First-principles data

Compound, Case, Method, Remark, Result
amorphous Ti₃₇Al₂₇C₃₆ with one added Ge atom, "relaxed from the largest voids, mean over sites", RPBE on r2SCAN geometries, "the same calculation in r2SCAN missed its lab check; a learned potential made the glass; other atoms move most in some hops; an estimate, as the glass settled further at some sites; single hops understate the barrier to diffusion", "insertion energy at the transition state of the easiest hop, with respect to bulk Ge 1.47 eV"
amorphous Ti₃₇Al₂₇C₃₆ with one added Ru atom, "relaxed from the largest voids, mean over sites", RPBE on r2SCAN geometries, the same calculation in r2SCAN missed its lab check; a learned potential made the glass; the glass settled further at some sites; single hops understate the barrier to diffusion, "insertion energy at the transition state of the easiest hop, with respect to bulk Ru 0.10 eV"
amorphous TaN with one added Sb atom, "relaxed from the largest voids, mean over sites", RPBE on r2SCAN geometries, "the same calculation in r2SCAN missed its lab check; a learned potential made the glass; an estimate, as the glass settled further at some sites; single hops understate the barrier to diffusion", "insertion energy at the transition state of the easiest hop, with respect to bulk Sb 5.08 eV"
an extra Zn atom in amorphous TiB2, "relaxed from the largest voids, mean over sites", RPBE on r2SCAN geometries, "the same calculation in r2SCAN missed its lab check; a learned potential made the glass; the glass settled further at some sites; an estimate, as the glass settled further at some sites; single hops understate the barrier to diffusion", "insertion energy at the transition state of the easiest hop, with respect to bulk Zn 2.26 eV"